First-principles data

| Crystal | Case | Functional | Remark | Result |
|---|---|---|---|---|
| the gas-phase dissociation ScMe2(OH) → ScMe2 + OH | - | B2GP-PLYP-D3(BJ)//ωB97X-D3(BJ) | not checked against measurements | bond dissociation energy at 0 K 5.58 eV |
| Ga-Zn-O in the amorphous phase (Ga:Zn at. ratio 2:1) | Zn atom (bonded to 5 O at 2.03 to 2.26 Å), defect-free, quenched sample 2 | r²SCAN with semicore states | such values missed their lab check; a learned potential made the glass | quadrupole coupling C_Q of ⁶⁷Zn 15.3 MHz |
| dehydrated a-SiO2 surface carrying free OH groups (1.4 per nm²) alongside strained, exposed Si atoms | N atom (in H6NSi2; bonded to 2 Si, and to Si of the surface) of reacted trisilylamine (split into H6NSi2 (on Si) and SiH3 (on O)), coverage 0.69 per nm² | r²SCAN on r²SCAN+rVV10 geometries | one small patch, and a learned potential made the glass; the surface is metastable, as it has a lower form; other products may be lower | Bader charge of N (ground state) -2.31 e; Bader charge of N (with the core hole, counting its charge) -1.72 e; adsorbate's gain of Bader electrons with the core hole (which overstates the charge transfer) 0.18 |
| H2O + Si(OH)(CH2SiH3)3 → SiH3(CH3) + Si(OH)2(CH2SiH3)2 (in water) | undissociated molecules at 1 mol/L in pure water, no explicit solvent | ωB97M-V/SMD//B3LYP-D4 | checked against only a few measurements | Gibbs energy of reaction at 25 °C -98.0 kJ/mol; electronic energy of reaction -82.4 kJ/mol |
| amorphous WO3 slab with a surface OH density of 4.1 per nm², modeling the native oxide on tungsten | reaction RuCpEt(CO)2 → Ru(C5H5)Et(CO)* + CO (RuCpEt(CO)2 = dicarbonyl(cyclopentadienyl)(ethyl)ruthenium), 1.46 nm² cell | rev-vdW-DF2//r²SCAN+rVV10 | r2SCAN+rVV10 missed its lab check on barriers; may be too low, as electrons probably enter the slab's coarsely sampled conduction band; one patch of a glass that a learned potential made | activation barrier (from the adsorbed state) 1.91 eV; transition-state energy (relative to the separated reactants) 1.26 eV |
| InGaZnO4 in the amorphous state | O atom (bonded to 3 In and 1 Ga; 3.37 Å from the defect) at an O vacancy holding one H (charge +1; as H on metal; the missing O was bonded to 3 In and 1 Ga; nearest metals In at 2.1 Å, In at 2.2 Å, Ga at 2.3 Å, In at 2.3 Å and Ga at 3.3 Å) | r2SCAN | such values missed their lab check; a learned potential made the glass | quadrupole coupling C_Q of ¹⁷O -2.04 MHz; field-gradient asymmetry η 0.65 |
| amorphous mixed oxide of indium, gallium and zinc in the atomic proportions 5:1:6 | O atom (bonded to 2 In and 2 Zn; 3.87 Å from the defect) at interstitial H (charge +1; as a hydroxyl; nearest metals Zn at 2.6 Å, In at 2.7 Å, In at 2.7 Å, In at 2.9 Å and Zn at 2.9 Å) | HSE06 on r²SCAN geometries | such values missed their lab check; a learned potential made the glass | quadrupole coupling C_Q of ¹⁷O 2.88 MHz |
| aqueous P2O7⁴⁻ | singlet; ligand, in any protonation state: pyrophosphate | B3LYP-D4/C-PCM with no outer waters | - | zero-point energy 72.6 kJ/mol |
| gaseous Co(CO)2(NO)(CNMe) | name: dicarbonyl(methyl isocyanide)(nitrosyl)cobalt | ωB97M-V//ωB97X-D3(BJ) | not checked against measurements; spin-contaminated | adiabatic ionization energy 6.70 eV; adiabatic electron affinity 0.44 eV; anion vertical detachment energy 1.21 eV |
| gaseous Os(CO)3 | - | PBE0-D3(BJ) | - | shortest Os-C distance (centre to ligand) 1.805 Å; longest Os-C distance (centre to ligand) 1.913 Å; intrinsic atomic orbital charge on the central Os 0.20 e; Bader charge on the central Os 0.64 e |
| wurtzite Ga0.75Sc0.25N containing 16.7 at.% aluminum relative to total cations | stress-free, one quasi-random Ga28Sc12Al8N48 cell | HSE06 | this method missed its lab check | calculated band gap (counting any defect levels) 3.94 eV |
| Ta atom dissolved interstitially in amorphous TaN | relaxed from the largest voids, mean over sites | r2SCAN | a learned potential made the glass | Bader charge of Ta (at the easiest hop's saddle) 1.52 e; Bader volume of Ta (at the easiest hop's saddle) 14.1 Å³; magnetic moment of Ta (at the easiest hop's saddle) 0.0 μB; distance from Ta to its nearest atom (at the easiest hop's saddle) 1.99 Å |
| L12 scandium trialuminide | substitutional lithium impurity at the aluminum site | PBEsol | not checked against measurements | lowest principal value of the elastic dipole (positive if it expands the crystal) 0.7 eV; middle principal value of the elastic dipole (positive if it expands the crystal) 0.7 eV; highest principal value of the elastic dipole (positive if it expands the crystal) 1.2 eV |
| gas-phase reaction SnH2(CO) → SnH2 + CO | - | a collision-limit estimate on r²SCAN-D4//PBE0-D3(BJ) | not checked against measurements | log10 of an upper bound on the high-pressure rate constant in s⁻¹ (200 °C) 8.9; log10 of an upper bound on the high-pressure rate constant in s⁻¹ (300 °C) 10.2; log10 of an upper bound on the high-pressure rate constant in s⁻¹ (400 °C) 11.0 |
| 4H-silicon carbide | cobalt interstitial defect, 4H polytype, charge +1, spin 1, about C3v symmetry, nucleus: Si with 4 C at 1.88 to 1.90 Å, 3.78 Å from the atom with the most spin, mean of 3 alike | r²SCAN on HSE06 geometries | the isotropic part lacks core polarization | isotropic ²⁹Si hyperfine coupling a -7.45 MHz; axial ²⁹Si hyperfine coupling b (A∥ = a + 2b) -0.78 MHz |
| layered hexagonal (held flat) AlN with Ca on 8.33% of the cation sites and Ta on 4.17% of the cation sites | stress-free, one quasi-random Al42Ca4Ta2N48 cell | LDA | not checked against measurements | lattice constant a 3.347 Å; lattice constant c 4.186 Å |
| wurtzite aluminum nitride | substitutional calcium impurity at the aluminum site, net spin 1 μB at charge 0 and 0 μB at charge -1 | DD-r²SCAN | such values missed their lab check | emission width at 0 K (electron capture at charge 0) 0.57 eV; emission width at 0 K (hole capture at charge -1) 0.51 eV |
| bond scission of adsorbed CH3N(CH3)CH2CHN(CH3)CH3 that gives CH3N(CH3)CH2CH* and N(CH3)2* on the Si-terminated (111) surface of CoSi2 | - | optB88-vdW//rev-vdW-DF2 | not checked against measurements | reaction energy (each species adsorbed separately) -0.98 eV |
| As_2O≡Ga• centre near the interface of Al2O3 on Ga-terminated GaAs(001) | 0.8 Å into the GaAs from interface 1, the upper cation-terminated (001) face of GaAs against Al2O3, total charge 0, reaction: Ga-H + HF → Ga-F + H2 | HSE06 | one path at one site in one model; the start was held apart, and is no minimum; the products have a lower arrangement; not checked against measurements | reaction energy (final less initial state) -1.22 eV |
| Σ89 (13 3 0)[001] symmetric tilt grain boundary in bcc Mo | - | r2SCAN | - | radius of the largest interstitial hole, to the nearest nucleus 2.31 Å |
| bare monoclinic HfO2(-111) | reaction HfCl4 → HfCl3* + Cl* (dissociative adsorption), 1.31 nm² cell | r²SCAN+rVV10 | - | Hf-O distance at the transition state (a bond that the reaction forms) 1.94 Å; Cl-Hf distance at the transition state (a bond that the reaction forms) 3.06 Å; Hf-Cl distance at the transition state (a bond that the reaction breaks) 2.60 Å; lower bound on the transition state's imaginary frequency 71 cm-1 |
| initially bare Si(111), with adatoms and rest atoms (2×2), after adsorbing 7.8 H per nm² | removal of one surface atom as SiH2(g), 1.53 nm² cell | r²SCAN+rVV10 | not checked against measurements; a rebuilt layer, which a real surface needn't reach; an upper bound | removal energy (at the easiest site found, with any ligands taken from the surface) 4.96 eV |
| CH2CHCHCO_ads on ruthenium (0001) | - | optB88-vdW//rev-vdW-DF2 | the same calculation in rev-vdW-DF2 missed its lab check on binding energies | harmonic free energy of adsorption at 10 Pa (200 °C) -1.70 eV; harmonic free energy of adsorption at 10 Pa (300 °C) -1.39 eV; harmonic free energy of adsorption at 10 Pa (400 °C) -1.09 eV |
| formation of Al(CH3CH(CH2)CH3)2Cl* and Cu* from Al(CH3CH(CH2)CH3)2* and CuCl* on the Al-terminated (001) facet of θ-phase CuAl2 | - | RPBE//rev-vdW-DF2 | the saddle has no imaginary mode on a rigid slab; the surface itself rearranges | activation barrier from the separately adsorbed reactants 0.71 eV |